Calculated properties

Q: What does transition-state theory on rev-vdW-DF2//r²SCAN+rVV10 give for HfCl4 adsorbed on a full inhibitor layer of 1,3-dimethylimidazol-2-ylidene (bound by IMe → C5H7N2* + ½ H2; 3.8 per nm²), less one molecule per cell, on Ru(0001) (clean surface) (surface cell area 1.57 nm², p = 10 Pa) (remark: not checked against measurements; with estimated vibrations)?
A: The log10 of the equilibrium fractional coverage by the intact molecule, ignoring reactions (250 °C) is -4.5.

Task: estimate the transition-state theory on optB88-vdW//r²SCAN+rVV10 result for tetraisopropoxohafnium adsorbed on a full inhibitor layer of acetic acid (bound by AcOH + NH2* → C2H3O2* + NH3; 4.3 per nm²), less one molecule per cell, on amorphous Si$_{3}$N$_{4}$, surface groups: 4.3 NH$_{2}$/nm² + 4.3 NH/nm² (surface cell area 1.16 nm², p = 10 Pa) (remark: not checked against measurements; crowded by its periodic images; one patch of a glass that a learned potential made; the slab has a lower form; with estimated vibrations).
Answer: log10 of the equilibrium fractional coverage by the intact molecule, ignoring reactions (250 °C) -3.5

Task: estimate the transition-state theory on r²SCAN+rVV10 result for H2O adsorbed on a full inhibitor layer of butylphosphonic acid (bound by BuPO3H2 + OH* → PC4H10O3* + H2O; 5.4 per nm²) on amorphous Al$_{2}$O$_{3}$ with 7.2 OH/nm² (surface cell area 1.11 nm², p = 10 Pa) (remark: this method missed its lab check on layers' densities and losses; one patch of a glass that a learned potential made; the reference surface relaxed to a lower form; the slab has a lower form).
Answer: log10 of the equilibrium fractional coverage by the intact molecule, ignoring reactions (250 °C) -7.2

Q: What does transition-state theory on HSE06-D3(BJ)//r²SCAN+rVV10 give for MoO2Cl2 adsorbed on a full inhibitor layer of dichlorodimethylsilane (bound by SiMe2Cl2 + H* → SiC2H6Cl* + HCl; 2.8 per nm²), less one molecule per cell, on amorphous SiO$_{2}$ with 4.1 OH/nm² (surface cell area 1.45 nm², p = 10 Pa) (remark: not checked against measurements; one patch of a glass that a learned potential made; the slab has a lower form; with estimated vibrations)?
A: The log10 of the equilibrium fractional coverage by the intact molecule, ignoring reactions (400 °C) is -7.5.